First-principles data

Within r²SCAN, B at an interstitial site (B$_{\mathrm{i}}$) in MoP [P$\bar{6}$m2] (lowest-energy site, B coordinated by 3 P and 6 Mo) is found to have a shortest B-P distance of 1.99 Å, a shortest B-Mo distance of 2.43 Å and a distance of B from the nearest ideal P site of 1.87 Å.
The band of the torsion of CH3 bonded to C (mixed with the motion of the slab's own bonds; one mode per cell) at the reacting site after the step ZnEt2 → ZnEt* + Et* on Ru(0001) with 0.25 ML of O in hcp hollows, (2×2) (A$_{cell}$ = 1.0 nm²) was studied in rev-vdW-DF2 (remark: such values missed their lab check in r2SCAN+rVV10; the product may have lower forms), where its harmonic wavenumber equals 292 cm-1.
Within DD-PBE0 on HSE06 geometries, the Sb–Al complex (Sb$_{\mathrm{Sn}}$–Al$_{\mathrm{Sn}}$) in tetragonal rutile SnO$_2$ (charge +1, spin 1/2, about C1 symmetry, nucleus: Sb with 6 O at 1.99 to 2.02 Å, part of the defect, 4.14 Å from the atom with the most spin) is found to have a quadrupole coupling eQVzz/h of ¹²¹Sb of -63.3 MHz and a net spin on the atom (in its Voronoi cell) of 0.000 electrons.
Within HSE06, B on C's site next to Be on Si's site in 4H-SiC [P63mc] (4H polytype, charge 0, spin 1/2, on the hexagonal site of Si and the quasi-cubic site of C, about Cs symmetry, nucleus: Si with 4 C at 1.86 to 1.90 Å, 3.68 Å from the atom with the most spin, mean of 2 alike) (remark: this charge is never the stable one; probably depends on the cell's size; the isotropic part lacks core polarization) is found to have an isotropic ²⁹Si hyperfine coupling a of 10.9 MHz and an axial ²⁹Si hyperfine coupling b (A∥ = a + 2b) of -0.63 MHz.
An O atom (neighbours Ga at 1.88 Å (which has 5 O), Zn at 1.99 Å (4 O), Ga at 2.09 Å (4 O), In at 2.24 Å (6 O); 3.84 Å from the defect) at interstitial H (charge -1; as H on metal; nearest metals Ga at 1.8 Å, In at 1.9 Å, Ga at 3.1 Å, Ga at 3.3 Å and Ga at 3.3 Å) in amorphous In-Ga-Zn oxide (In:Ga:Zn = 1:3:2) was studied in r²SCAN (remark: not checked against measurements; a learned potential made the glass; usually not the lowest form at this charge; includes a lasting rearrangement of the glass; without the cell's charged background, about 0.2 eV higher per unit of positive charge; with the core hole its sign may differ), where its initial-state O 1s binding-energy shift (relative to its element's mean in the defect-free film) equals 0.10 eV and its initial-state O 1s binding-energy shift (relative to the same atom without the defect) equals -0.58 eV.
Co at an interstitial site (Co$_{\mathrm{i}}$) in diamond cubic Si (q = +1, 2 unpaired spins, without phonon-carrier scattering) was studied in HSE06 (partly with r2SCAN force constants) + T-matrix and Boltzmann transport (remark: the same calculation in r2SCAN missed its lab check on dopants that give free carriers; leaves out scattering by the defect's spin or reorientation), where its threshold defect concentration (lowering the lattice thermal conductivity at 300 K by 10%) equals 6.7e+18 cm⁻³ and its threshold defect concentration (lowering the lattice thermal conductivity at 300 K by 50%) equals 1.3e+20 cm⁻³.
Within LDA on r2SCAN+rVV10 geometries, a free-standing (111) film of 6 cation layers cut from polar orthorhombic (Pca21) ZrO2 (polar axis c, with 1 × (OH⁻ added on the positive face and H⁺ added on the negative face), doped with 2 Gd for Zr and 1 O vacancy per 46 Å² cell, dopants in the outermost cation layer at the polarization's positive face) (remark: not checked against measurements; includes a lasting rearrangement of the host) is found to have a solution energy (taking up bixbyite Gd2O3 and giving off monoclinic ZrO2) of -0.927 eV per Gd.
Within TASK on r2SCAN geometries, InGaZnO$_4$:Sb (R3m, 11.1% substitution on the Ga site, [Sb] = 1.4×10²¹ cm⁻³) (crystal with separate Ga and Zn layers, neutral dopants in a periodic supercell, undoped r2SCAN lattice parameters, C$_s$ site symmetry, without SOC) (remark: not checked against measurements; another form is close in energy, and other methods may prefer it) is found to have a mean energy of the Sb p level in the conduction band (above the valence band edge) of 5.28 eV, a bottom of the Sb p level in the conduction band (above the valence band edge) of 5.03 eV, a top of the Sb p level in the conduction band (above the valence band edge) of 5.64 eV, a filling of the Sb p level in the conduction band of 0.0 % and a share on Sb of the Sb p level in the conduction band of 36 %.